Computed values

transition-state theory on HSE06-D3(BJ)//r2SCAN+rVV10 gives bis(ethylcyclopentadienyl)ruthenium adsorbed on a-TiO2 slab with 4.1 surface OH per nm² (surface cell area 1.46 nm²) (remark: not checked against measurements; one patch of a glass that a learned potential made) an Arrhenius E_des for intact molecular desorption at 250 °C of 1.36 eV, a log10 of the rate coefficient for molecular desorption in s⁻¹ at 150 °C of 1.3, a log10 of the rate coefficient for molecular desorption in s⁻¹ at 250 °C of 4.4, a log10 of the rate coefficient for molecular desorption in s⁻¹ at 350 °C of 6.5 and a log10 of the rate coefficient for molecular desorption in s⁻¹ at 450 °C of 8.0. transition-state theory on optB88-vdW//r2SCAN+rVV10 gives H2 adsorbed on amorphous SiO2 with 4.1 OH per nm², carrying the product of O-H* + MoOF4 → O-MoOF3* + HF (1.45 nm² cell) (remark: not checked against measurements; one patch of a glass that a learned potential made; the slab has a lower form) an Arrhenius E_des for intact molecular desorption at 250 °C of 0.06 eV, a log10 of the rate coefficient for molecular desorption in s⁻¹ at 150 °C of 11.5, a log10 of the rate coefficient for molecular desorption in s⁻¹ at 250 °C of 11.6, a log10 of the rate coefficient for molecular desorption in s⁻¹ at 350 °C of 11.7 and a log10 of the rate coefficient for molecular desorption in s⁻¹ at 450 °C of 11.8. transition-state theory on optB88-vdW//r2SCAN+rVV10 predicts that MoCl5 adsorbed on a full inhibitor layer of acetic acid (bound by AcOH + NH2* → C2H3O2* + NH3; 4.3 per nm²) on a-Si3N4 surface bearing 4.3 NH2 groups and 4.3 NH groups per nm² (surface cell area 1.16 nm²) (remark: not checked against measurements; one patch of a glass that a learned potential made; the slab has a lower form; with estimated vibrations) has an Arrhenius E_des for intact molecular desorption at 400 °C of 0.84 eV, a log10 of the rate coefficient for molecular desorption in s⁻¹ at 250 °C of 10.9 and a log10 of the rate coefficient for molecular desorption in s⁻¹ at 400 °C of 12.7. transition-state theory on rev-vdW-DF2//r2SCAN+rVV10 gives Mo(C6H6)2 adsorbed on a full inhibitor layer of (dimethylamino)trimethylsilane (bound by SiMe3(NMe2) → SiC5H14N* + ½ H2; 2.0 per nm²), less one molecule per cell, on bare Mo(110) (1.54 nm² cell) (remark: not checked against measurements; a structure isn't fully relaxed; with estimated vibrations) an Arrhenius E_des for intact molecular desorption at 250 °C of 2.97 eV, a log10 of the rate coefficient for molecular desorption in s⁻¹ at 150 °C of -17.6, a log10 of the rate coefficient for molecular desorption in s⁻¹ at 250 °C of -10.8 and a log10 of the rate coefficient for molecular desorption in s⁻¹ at 350 °C of -6.3. transition-state theory on r2SCAN+rVV10 predicts that (dimethylamino)trimethylsilane adsorbed on bare noncrystalline Al2O3 (surface cell area 1.11 nm²) (remark: one patch of a glass that a learned potential made) has an Arrhenius E_des for intact molecular desorption at 250 °C of 1.80 eV, a log10 of the frequency factor for molecular desorption in s⁻¹ at 250 °C of 19.1, a log10 of the rate coefficient for molecular desorption in s⁻¹ at 150 °C of -2.4, a log10 of the rate coefficient for molecular desorption in s⁻¹ at 250 °C of 1.8, a log10 of the rate coefficient for molecular desorption in s⁻¹ at 350 °C of 4.5 and a log10 of the rate coefficient for molecular desorption in s⁻¹ at 450 °C of 6.5. transition-state theory on ωB97M-V//r2SCAN+rVV10 predicts that MoO2Cl2 adsorbed on a full inhibitor layer of acetylacetone (enol) (bound by Hacac + OH* → C5H7O2* + H2O; 3.0 per nm²) on hydroxylated ZrO2(-111) in the monoclinic phase, with 4.5 bridging OH/nm² (surface cell area 1.33 nm²) (remark: not checked against measurements; with estimated vibrations) has an Arrhenius E_des for intact molecular desorption at 400 °C of 0.93 eV, a log10 of the rate coefficient for molecular desorption in s⁻¹ at 250 °C of 9.6, a log10 of the rate coefficient for molecular desorption in s⁻¹ at 400 °C of 11.6 and a log10 of the rate coefficient for molecular desorption in s⁻¹ at 550 °C of 12.9. transition-state theory on rev-vdW-DF2//r2SCAN+rVV10 predicts that pyridine adsorbed on TiN(111), with a full layer of O in the places of the next N, and H on one O in three (0.93 nm² cell) (remark: not checked against measurements) has an Arrhenius E_des for intact molecular desorption at 250 °C of 0.69 eV, a log10 of the rate coefficient for molecular desorption in s⁻¹ at 150 °C of 8.2, a log10 of the rate coefficient for molecular desorption in s⁻¹ at 250 °C of 9.8, a log10 of the rate coefficient for molecular desorption in s⁻¹ at 350 °C of 10.8 and a log10 of the rate coefficient for molecular desorption in s⁻¹ at 450 °C of 11.6. transition-state theory on optB88-vdW//r2SCAN+rVV10 gives tetrakis(dimethylamido)hafnium adsorbed on a full inhibitor layer of benzaldehyde (bound by benzaldehyde → C7H5O* + ½ H2; 2.0 per nm²), less one molecule per cell, on pristine W(110) (surface cell area 1.48 nm²) (remark: not checked against measurements; with estimated vibrations) an Arrhenius E_des for intact molecular desorption at 250 °C of 2.00 eV, a log10 of the rate coefficient for molecular desorption in s⁻¹ at 150 °C of -0.2, a log10 of the rate coefficient for molecular desorption in s⁻¹ at 250 °C of 4.4 and a log10 of the rate coefficient for molecular desorption in s⁻¹ at 350 °C of 7.5. transition-state theory on optB88-vdW//r2SCAN+rVV10 predicts that pivalic acid adsorbed on pristine Ru(0001) (surface cell area 1.01 nm²) (remark: not checked against measurements) has an Arrhenius E_des for intact molecular desorption at 250 °C of 1.06 eV, a log10 of the rate coefficient for molecular desorption in s⁻¹ at 150 °C of 4.8, a log10 of the rate coefficient for molecular desorption in s⁻¹ at 250 °C of 7.2, a log10 of the rate coefficient for molecular desorption in s⁻¹ at 350 °C of 8.8 and a log10 of the rate coefficient for molecular desorption in s⁻¹ at 450 °C of 10.0. transition-state theory on optB88-vdW//r2SCAN+rVV10 predicts that H2 adsorbed on AlN(0001), with NH2 on three in four of the top Al atoms and NH3 on the rest, carrying the product of N-H* + Mo(NtBu)2(NMe2)2 → N-Mo(NtBu)2(NMe2)* + HNMe2 (surface cell area 1.00 nm²) (remark: not checked against measurements; the polar slab has an unscreened field; the precursor's own reaction is doubtful) has an Arrhenius E_des for intact molecular desorption at 250 °C of 0.04 eV, a log10 of the rate coefficient for molecular desorption in s⁻¹ at 150 °C of 11.3, a log10 of the rate coefficient for molecular desorption in s⁻¹ at 250 °C of 11.4, a log10 of the rate coefficient for molecular desorption in s⁻¹ at 350 °C of 11.4 and a log10 of the rate coefficient for molecular desorption in s⁻¹ at 450 °C of 11.4. transition-state theory on ωB97M-V//r2SCAN+rVV10 gives methoxo(methyl)bis(methylcyclopentadienyl)hafnium adsorbed on a full inhibitor layer of acetic acid (bound by AcOH + OH* → C2H3O2* + H2O; 6.7 per nm²) on a-HfO2 slab with 6.7 surface OH per nm² (surface cell area 1.19 nm²) (remark: not checked against measurements; one patch of a glass that a learned potential made; with estimated vibrations) an Arrhenius E_des for intact molecular desorption at 250 °C of 0.91 eV, a log10 of the rate coefficient for molecular desorption in s⁻¹ at 150 °C of 7.9, a log10 of the rate coefficient for molecular desorption in s⁻¹ at 250 °C of 10.0 and a log10 of the rate coefficient for molecular desorption in s⁻¹ at 350 °C of 11.4. transition-state theory on optB88-vdW//r2SCAN+rVV10 gives RuO4 adsorbed on a full inhibitor layer of diethyl sulfide (bound by Et2S → C4H9S* + ½ H2; 2.7 per nm²), less one molecule per cell, on pristine Cu(111) (surface cell area 1.48 nm²) (remark: not checked against measurements; with estimated vibrations) an Arrhenius E_des for intact molecular desorption at 250 °C of 3.10 eV, a log10 of the rate coefficient for molecular desorption in s⁻¹ at 150 °C of -19.9, a log10 of the rate coefficient for molecular desorption in s⁻¹ at 250 °C of -12.9 and a log10 of the rate coefficient for molecular desorption in s⁻¹ at 350 °C of -8.1. transition-state theory on optB88-vdW//r2SCAN+rVV10 predicts that bis(2,4-dimethylpentadienyl)ruthenium adsorbed on bare C54-TiSi2(001) (1.57 nm² cell) (remark: not checked against measurements; crowded by its periodic images; includes a rearrangement of the surface; the adsorbed molecule has a nearly broken bond; the slab has a lower form) has an Arrhenius E_des for intact molecular desorption at 250 °C of 3.59 eV, a log10 of the rate coefficient for molecular desorption in s⁻¹ at 150 °C of -24.3, a log10 of the rate coefficient for molecular desorption in s⁻¹ at 250 °C of -16.1, a log10 of the rate coefficient for molecular desorption in s⁻¹ at 350 °C of -10.5 and a log10 of the rate coefficient for molecular desorption in s⁻¹ at 450 °C of -6.6. transition-state theory on rev-vdW-DF2//r2SCAN+rVV10 predicts that HfCl4 adsorbed on hydrogen-passivated Si0.5Ge0.5(100)-(2×1) surface with a single H on every dimer atom (surface cell area 1.22 nm²) (remark: not checked against measurements; one random arrangement of the alloy) has an Arrhenius E_des for intact molecular desorption at 250 °C of 0.34 eV, a log10 of the rate coefficient for molecular desorption in s⁻¹ at 150 °C of 12.2 and a log10 of the rate coefficient for molecular desorption in s⁻¹ at 250 °C of 13.0. transition-state theory on HSE06-D3(BJ)//r2SCAN+rVV10 predicts that SiHCl3 adsorbed on Ge(100)-p(2×2) (bare surface, buckled dimers) (surface cell area 1.28 nm²) (remark: not checked against measurements) has an Arrhenius E_des for intact molecular desorption at 250 °C of 0.57 eV, a log10 of the rate coefficient for molecular desorption in s⁻¹ at 150 °C of 9.1, a log10 of the rate coefficient for molecular desorption in s⁻¹ at 250 °C of 10.5, a log10 of the rate coefficient for molecular desorption in s⁻¹ at 350 °C of 11.3 and a log10 of the rate coefficient for molecular desorption in s⁻¹ at 450 °C of 11.9. transition-state theory on HSE06-D3(BJ)//r2SCAN+rVV10 gives H2 adsorbed on amorphous Ta2O5 substrate (OH coverage 4.7 nm⁻²) on which Mo(CO)6 has reacted to give surface-bound Mo(CO)5 and free CO (surface cell area 1.27 nm²) (remark: not checked against measurements; one patch of a glass that a learned potential made; the slab has a lower form) an Arrhenius E_des for intact molecular desorption at 250 °C of 0.05 eV, a log10 of the rate coefficient for molecular desorption in s⁻¹ at 150 °C of 12.0, a log10 of the rate coefficient for molecular desorption in s⁻¹ at 250 °C of 12.2, a log10 of the rate coefficient for molecular desorption in s⁻¹ at 350 °C of 12.2 and a log10 of the rate coefficient for molecular desorption in s⁻¹ at 450 °C of 12.3.